Simulation summary

At the r2SCAN level, C4O5Zr (P4/m) shows a formation energy of -1.4 eV per atom.
At the r2SCAN level, AgAu3Bi2 (R-3m) shows a volume of 22 Å³ per atom.
According to LDA, K2W4O13 (P6) has a volume of 14 Å³ per atom.
According to r2SCAN, AlN3Ti4 (P-6m2) has a resistivity at 300 K of a square wire 8 nm wide in r2SCAN of 83.9 μΩ cm.
At the r2SCAN level, Ge3RhSr (I4mm) shows a net magnetic moment of 0.0 μB per atom.
According to r²SCAN+rVV10, corundum-type vanadium sesquioxide has a largest atomic moment of 1.35 μB and a magnetisation of 0.00 T. In the lab, it shows an ordered moment of 1.2 μB (for V).
At the r²SCAN, of the electrons alone, at long wavelengths level, mercury(II) tellurite (Aem2) shows a birefringence of 0.251 and a refractive index of 2.402.
According to r²SCAN+rVV10, lead metagermanate (R-3) has a density-of-states mass of the electrons of 3.14 mₑ, an electron mass in the lightest direction of 0.73 mₑ, an electron mass in the heaviest direction of 1.85 mₑ, an electrons' distance to the next band at their edge of 1.26 eV, a density-of-states mass of the holes of 0.95 mₑ and a hole mass in the lightest direction of 0.74 mₑ.